Computed values

[r2SCAN] BaAg2AlS4 [#23]: reflectance (450 nm) = 16 %, reflectance (550 nm) = 11 %, reflectance (633 nm) = 14 %, reflectance (650 nm) = 14 %
[r2SCAN] La2PdGe [#38]: reflectance (450 nm) = 41 %, reflectance (550 nm) = 47 %, reflectance (633 nm) = 48 %, reflectance (650 nm) = 49 %
[r2SCAN] Sr2Ir12Si7 [#174]: reflectance (450 nm) = 49 %, reflectance (550 nm) = 51 %, reflectance (633 nm) = 51 %, reflectance (650 nm) = 52 %
[r2SCAN] Sc3Ru4Sn [#166]: reflectance (450 nm) = 44 %, reflectance (550 nm) = 43 %, reflectance (633 nm) = 39 %, reflectance (650 nm) = 37 %
[r2SCAN] Mg2CoAuN [#123]: reflectance (450 nm) = 57 %, reflectance (550 nm) = 61 %, reflectance (633 nm) = 61 %, reflectance (650 nm) = 60 %
[r2SCAN] Mg8Rh4B [#227]: reflectance (450 nm) = 58 %, reflectance (550 nm) = 58 %, reflectance (633 nm) = 60 %, reflectance (650 nm) = 60 %
[r2SCAN] Y4C2BiS [#187]: reflectance (450 nm) = 38 %, reflectance (550 nm) = 40 %, reflectance (633 nm) = 40 %, reflectance (650 nm) = 41 %
[r2SCAN] MgZrCu2 [#194]: reflectance (450 nm) = 48 %, reflectance (550 nm) = 48 %, reflectance (633 nm) = 47 %, reflectance (650 nm) = 47 %
[r2SCAN] Sr2Pd4AuGe3 [P-4m2]: reflectance (450 nm) = 46 %, reflectance (550 nm) = 56 %, reflectance (633 nm) = 64 %, reflectance (650 nm) = 66 %
[r2SCAN] SrAg7Al5 [Imm2]: reflectance (450 nm) = 66 %, reflectance (550 nm) = 67 %, reflectance (633 nm) = 68 %, reflectance (650 nm) = 69 %
[r2SCAN] SrCaMg4Pt2 [#38]: reflectance (450 nm) = 55 %, reflectance (550 nm) = 59 %, reflectance (633 nm) = 66 %, reflectance (650 nm) = 67 %
[r2SCAN] Ni2CuAl [#139]: reflectance (450 nm) = 51 %, reflectance (550 nm) = 56 %, reflectance (633 nm) = 62 %, reflectance (650 nm) = 63 %
[r2SCAN] Ba2YHfO6 [Fm-3m]: reflectance (450 nm) = 9 %, reflectance (550 nm) = 7 %, reflectance (633 nm) = 6 %, reflectance (650 nm) = 6 %
[r2SCAN] TbNi4Si [#65]: reflectance (450 nm) = 53 %, reflectance (550 nm) = 61 %, reflectance (633 nm) = 63 %, reflectance (650 nm) = 64 %
[r2SCAN] Sc4SbS3 [P63/mmc]: reflectance (450 nm) = 28 %, reflectance (550 nm) = 39 %, reflectance (633 nm) = 53 %, reflectance (650 nm) = 56 %
[r2SCAN] Sc2VNi9 [#123]: reflectance (450 nm) = 63 %, reflectance (550 nm) = 67 %, reflectance (633 nm) = 61 %, reflectance (650 nm) = 60 %